First-principles data

4H-SiC (space group P63mc), O on C's site next to a vacancy of C, on the hexagonal site of C and the quasi-cubic site of C, net spin 1 μB at charge +3 and 0 μB at charge +2 by DD-r²SCAN (remark: one charge is never the lowest (negative U); the pair isn't bound at some charges; such values missed their lab check) -> E(q = +3, R_eq of q = +2) − E(q = +3, R_eq of q = +3) 0.55 eV, Huang–Rhys factor for lattice relaxation after the charge-state change +2 → +3, evaluated in charge state +3 11, effective phonon energy ħΩ in charge state +3, along the +3/+2 configuration coordinate 44 meV, E(q = +2, R_eq of q = +3) − E(q = +2, R_eq of q = +2) 0.60 eV, Huang–Rhys factor for lattice relaxation after the charge-state change +3 → +2, evaluated in charge state +2 11, effective phonon energy ħΩ in charge state +2, along the +3/+2 configuration coordinate 50 meV
α-alumina, Fe_i, net spin 1 μB at charge -1 and 2 μB at charge -2 by DD-r²SCAN (remark: one charge is never the lowest (negative U); the spin is unsure; a lower electronic state was found; such values missed their lab check) -> E(q = -1, R_eq of q = -2) − E(q = -1, R_eq of q = -1) 1.53 eV
gallium arsenide, technetium dopant on a gallium site, net spin 1 μB at charge +1 and 0 μB at charge 0 by DD-r²SCAN (remark: such values missed their lab check) -> E(q = +1, R_eq of q = 0) − E(q = +1, R_eq of q = +1) 0.07 eV, Huang–Rhys factor for lattice relaxation after the charge-state change 0 → +1, evaluated in charge state +1 3.0, effective phonon energy ħΩ in charge state +1, along the +1/0 configuration coordinate 20 meV, E(q = 0, R_eq of q = +1) − E(q = 0, R_eq of q = 0) 0.07 eV, Huang–Rhys factor for lattice relaxation after the charge-state change +1 → 0, evaluated in charge state 0 3.0, effective phonon energy ħΩ in charge state 0, along the +1/0 configuration coordinate 21 meV
monoclinic hafnium oxide, (Y_Hf + v_O) complex, on the O site with 3 Hf neighbours at a mean 2.08 Å, net spin 1 μB at charge 0 and 0 μB at charge -1 by HSE06 (remark: such values missed their lab check) -> E(q = 0, R_eq of q = -1) − E(q = 0, R_eq of q = 0) 0.95 eV, Huang–Rhys factor for lattice relaxation after the charge-state change -1 → 0, evaluated in charge state 0 27, effective phonon energy ħΩ in charge state 0, along the 0/-1 configuration coordinate 28 meV, E(q = -1, R_eq of q = 0) − E(q = -1, R_eq of q = -1) 0.90 eV, Huang–Rhys factor for lattice relaxation after the charge-state change 0 → -1, evaluated in charge state -1 26, effective phonon energy ħΩ in charge state -1, along the 0/-1 configuration coordinate 27 meV
tetragonal SrTiO3 (space group I4/mcm), Cd on Ti's site, net spin 0 μB at charge 0 and 1 μB at charge -1 by r²SCAN (remark: one charge is never the lowest (negative U); depends on the cell's size; may include a distortion of the host itself; from an extrapolated curve; such values missed their lab check) -> E(q = 0, R_eq of q = -1) − E(q = 0, R_eq of q = 0) 3.79 eV, E(q = -1, R_eq of q = 0) − E(q = -1, R_eq of q = -1) 3.35 eV
cubic Y2O3 (space group Ia-3), Bi on Y's site, on the Y site with 6 O neighbours at a mean 2.28 Å, net spin 1 μB at charge -1 and 0 μB at charge -2, in a metastable form at charge -1 by HISS (remark: one charge is never the lowest (negative U); such values missed their lab check) -> E(q = -1, R_eq of q = -2) − E(q = -1, R_eq of q = -1) 1.17 eV, Huang–Rhys factor for lattice relaxation after the charge-state change -2 → -1, evaluated in charge state -1 46, effective phonon energy ħΩ in charge state -1, along the -1/-2 configuration coordinate 21 meV, E(q = -2, R_eq of q = -1) − E(q = -2, R_eq of q = -2) 1.27 eV, Huang–Rhys factor for lattice relaxation after the charge-state change -1 → -2, evaluated in charge state -2 49, effective phonon energy ħΩ in charge state -2, along the -1/-2 configuration coordinate 22 meV
cubic diamond (carbon), (S_C + v_C) complex, net spin 0 μB at charge 0 and 1 μB at charge -1 by r²SCAN (remark: such values missed their lab check) -> E(q = 0, R_eq of q = -1) − E(q = 0, R_eq of q = 0) 0.20 eV, Huang–Rhys factor for lattice relaxation after the charge-state change -1 → 0, evaluated in charge state 0 2.2, effective phonon energy ħΩ in charge state 0, along the 0/-1 configuration coordinate 91 meV, E(q = -1, R_eq of q = 0) − E(q = -1, R_eq of q = -1) 0.20 eV, Huang–Rhys factor for lattice relaxation after the charge-state change 0 → -1, evaluated in charge state -1 2.1, effective phonon energy ħΩ in charge state -1, along the 0/-1 configuration coordinate 91 meV
beta-gallium oxide (space group C2/m), Pb_Ga, on the Ga site with 6 O neighbours at a mean 2.00 Å, net spin 0 μB at charge +1 and 1 μB at charge 0 by r²SCAN (remark: one charge is never the lowest (negative U); from an extrapolated curve; such values missed their lab check) -> E(q = 0, R_eq of q = +1) − E(q = 0, R_eq of q = 0) 0.99 eV, Huang–Rhys factor for lattice relaxation after the charge-state change +1 → 0, evaluated in charge state 0 25
indium phosphide, In_P, net spin 0 μB at charge +4 and 1 μB at charge +3 by HSE06 (remark: one charge is never the lowest (negative U); such values missed their lab check) -> E(q = +4, R_eq of q = +3) − E(q = +4, R_eq of q = +4) 0.53 eV, Huang–Rhys factor for lattice relaxation after the charge-state change +3 → +4, evaluated in charge state +4 48, effective phonon energy ħΩ in charge state +4, along the +4/+3 configuration coordinate 11 meV, E(q = +3, R_eq of q = +4) − E(q = +3, R_eq of q = +3) 0.48 eV, Huang–Rhys factor for lattice relaxation after the charge-state change +4 → +3, evaluated in charge state +3 52, effective phonon energy ħΩ in charge state +3, along the +4/+3 configuration coordinate 9 meV
magnesium oxide, Mn_Mg, net spin 4 μB at charge +1 and 5 μB at charge 0 by DD-r²SCAN (remark: such values missed their lab check) -> E(q = +1, R_eq of q = 0) − E(q = +1, R_eq of q = +1) 1.71 eV, Huang–Rhys factor for lattice relaxation after the charge-state change 0 → +1, evaluated in charge state +1 24, effective phonon energy ħΩ in charge state +1, along the +1/0 configuration coordinate 67 meV, E(q = 0, R_eq of q = +1) − E(q = 0, R_eq of q = 0) 1.94 eV, Huang–Rhys factor for lattice relaxation after the charge-state change +1 → 0, evaluated in charge state 0 28, effective phonon energy ħΩ in charge state 0, along the +1/0 configuration coordinate 66 meV
zinc-blende SiGe, Au_Si, an ordered alloy, net spin 0 μB at charge -1 and 1 μB at charge -2 by HISS (remark: the spin is unsure; the same atoms are lower as another defect; such values missed their lab check) -> E(q = -1, R_eq of q = -2) − E(q = -1, R_eq of q = -1) 0.12 eV, Huang–Rhys factor for lattice relaxation after the charge-state change -2 → -1, evaluated in charge state -1 7.4, effective phonon energy ħΩ in charge state -1, along the -1/-2 configuration coordinate 16 meV, E(q = -2, R_eq of q = -1) − E(q = -2, R_eq of q = -2) 0.11 eV, Huang–Rhys factor for lattice relaxation after the charge-state change -1 → -2, evaluated in charge state -2 7.3, effective phonon energy ħΩ in charge state -2, along the -1/-2 configuration coordinate 15 meV
A-type lanthanum oxide, C_O, net spin 1 μB at charge +3 and 2 μB at charge +2, in a metastable form at charge +2 by HISS (remark: one charge is never the lowest (negative U); a lower electronic state was found; such values missed their lab check) -> E(q = +3, R_eq of q = +2) − E(q = +3, R_eq of q = +3) 1.22 eV, Huang–Rhys factor for lattice relaxation after the charge-state change +2 → +3, evaluated in charge state +3 52, effective phonon energy ħΩ in charge state +3, along the +3/+2 configuration coordinate 20 meV, E(q = +2, R_eq of q = +3) − E(q = +2, R_eq of q = +2) 1.18 eV, Huang–Rhys factor for lattice relaxation after the charge-state change +3 → +2, evaluated in charge state +2 50, effective phonon energy ħΩ in charge state +2, along the +3/+2 configuration coordinate 19 meV
wurtzite AlN (space group P63mc), Re on Al's site, net spin 0 μB at charge +4 and 1 μB at charge +3 by HISS (remark: an unsure charge correction; such values missed their lab check) -> E(q = +4, R_eq of q = +3) − E(q = +4, R_eq of q = +4) 0.83 eV, Huang–Rhys factor for lattice relaxation after the charge-state change +3 → +4, evaluated in charge state +4 13, effective phonon energy ħΩ in charge state +4, along the +4/+3 configuration coordinate 59 meV, E(q = +3, R_eq of q = +4) − E(q = +3, R_eq of q = +3) 0.86 eV, Huang–Rhys factor for lattice relaxation after the charge-state change +4 → +3, evaluated in charge state +3 13, effective phonon energy ħΩ in charge state +3, along the +4/+3 configuration coordinate 59 meV
monoclinic ZrO2 (space group P21/c), As on O's site, on the O site with 3 Zr neighbours at a mean 2.09 Å, net spin 1 μB at charge 0 and 0 μB at charge -1 by HISS (remark: it has rearranged away from the named sites; one charge is never the lowest (negative U); such values missed their lab check) -> E(q = 0, R_eq of q = -1) − E(q = 0, R_eq of q = 0) 0.94 eV, Huang–Rhys factor for lattice relaxation after the charge-state change -1 → 0, evaluated in charge state 0 23, effective phonon energy ħΩ in charge state 0, along the 0/-1 configuration coordinate 34 meV, E(q = -1, R_eq of q = 0) − E(q = -1, R_eq of q = -1) 0.97 eV, Huang–Rhys factor for lattice relaxation after the charge-state change 0 → -1, evaluated in charge state -1 23, effective phonon energy ħΩ in charge state -1, along the 0/-1 configuration coordinate 36 meV
c-indium oxide, (Ga_In + v_In) complex, on the In site with 6 O neighbours at a mean 2.19 Å and the In site with 6 O neighbours at a mean 2.19 Å, net spin 1 μB at charge -2 and 0 μB at charge -3, in a metastable form at charge -3 by DD-r²SCAN (remark: one charge is never the lowest (negative U); such values missed their lab check) -> E(q = -2, R_eq of q = -3) − E(q = -2, R_eq of q = -2) 1.30 eV, Huang–Rhys factor for lattice relaxation after the charge-state change -3 → -2, evaluated in charge state -2 43, effective phonon energy ħΩ in charge state -2, along the -2/-3 configuration coordinate 27 meV, E(q = -3, R_eq of q = -2) − E(q = -3, R_eq of q = -3) 1.40 eV, Huang–Rhys factor for lattice relaxation after the charge-state change -2 → -3, evaluated in charge state -3 42, effective phonon energy ħΩ in charge state -3, along the -2/-3 configuration coordinate 30 meV
germanium, Ru_Ge by DD-RSH-CAM (remark: an unsure finite-size correction; unreliable, as a larger cell changes the relaxation energy greatly; this method missed its lab check on levels) -> lattice relaxation energy for hole capture by the -1 charge state 0.23 eV
hexagonal germanium dioxide, v_Ge, net spin 0 μB at charge -2 and 1 μB at charge -3, in a metastable form at charge -2 by DD-r²SCAN (remark: a lower electronic state was found; one charge is never the lowest (negative U); an unsure charge correction; such values missed their lab check) -> E(q = -2, R_eq of q = -3) − E(q = -2, R_eq of q = -2) 5.51 eV
diamond cubic Si (space group Fd-3m), Au on Si's site next to interstitial O, net spin 0 μB at charge +1 and 1 μB at charge 0 by HISS (remark: such values missed their lab check) -> E(q = +1, R_eq of q = 0) − E(q = +1, R_eq of q = +1) 0.12 eV, Huang–Rhys factor for lattice relaxation after the charge-state change 0 → +1, evaluated in charge state +1 5.6, effective phonon energy ħΩ in charge state +1, along the +1/0 configuration coordinate 21 meV, E(q = 0, R_eq of q = +1) − E(q = 0, R_eq of q = 0) 0.12 eV, Huang–Rhys factor for lattice relaxation after the charge-state change +1 → 0, evaluated in charge state 0 5.7, effective phonon energy ħΩ in charge state 0, along the +1/0 configuration coordinate 21 meV
IGZO (space group P2/m), (Li_Zn + Sn_In) complex, with its cations ordered, on the In site with 6 O neighbours at a mean 2.19 Å, net spin 1 μB at charge +1 and 0 μB at charge 0, in a metastable form at charge +1 by DD-r²SCAN (remark: the pair isn't bound at some charges; from an extrapolated curve; such values missed their lab check) -> E(q = +1, R_eq of q = 0) − E(q = +1, R_eq of q = +1) 1.04 eV, Huang–Rhys factor for lattice relaxation after the charge-state change 0 → +1, evaluated in charge state +1 30
cubic scandium oxide (space group Ia-3), Mg_Sc, on the Sc site with 6 O neighbours at a mean 2.12 Å, net spin 1 μB at charge 0 and 0 μB at charge -1, in a metastable form at charge -1 by r²SCAN (remark: the same atoms are lower as another defect; from an extrapolated curve; such values missed their lab check) -> E(q = 0, R_eq of q = -1) − E(q = 0, R_eq of q = 0) 0.69 eV, Huang–Rhys factor for lattice relaxation after the charge-state change -1 → 0, evaluated in charge state 0 17
cuprite cuprous oxide, H_i, net spin 0 μB at charge +1 and 1 μB at charge 0, in a metastable form at charge 0 by HISS (remark: such values missed their lab check) -> E(q = +1, R_eq of q = 0) − E(q = +1, R_eq of q = +1) 0.70 eV
HZO (space group Pc), N_i, net spin 0 μB at charge +3 and 1 μB at charge +2, in a metastable form at charge +2 by HISS (remark: such values missed their lab check) -> E(q = +3, R_eq of q = +2) − E(q = +3, R_eq of q = +3) 2.26 eV, E(q = +2, R_eq of q = +3) − E(q = +2, R_eq of q = +2) 4.07 eV
wurtzite ZnO (space group P63mc), Se on O's site, net spin 1 μB at charge +1 and 0 μB at charge 0 by HSE06 (remark: from an extrapolated curve; such values missed their lab check) -> E(q = +1, R_eq of q = 0) − E(q = +1, R_eq of q = +1) 0.50 eV, Huang–Rhys factor for lattice relaxation after the charge-state change 0 → +1, evaluated in charge state +1 16
rutile tin dioxide, Mg_Sn, net spin 3 μB at charge +1 and 2 μB at charge 0 by r²SCAN (remark: the same atoms are lower as another defect; the spin is unsure; a lower electronic state was found; one charge would lose its carrier to a band; such values missed their lab check) -> E(q = +1, R_eq of q = 0) − E(q = +1, R_eq of q = +1) 0.33 eV, Huang–Rhys factor for lattice relaxation after the charge-state change 0 → +1, evaluated in charge state +1 6.3, effective phonon energy ħΩ in charge state +1, along the +1/0 configuration coordinate 20 meV, effective phonon energy ħΩ in charge state 0, along the +1/0 configuration coordinate 16 meV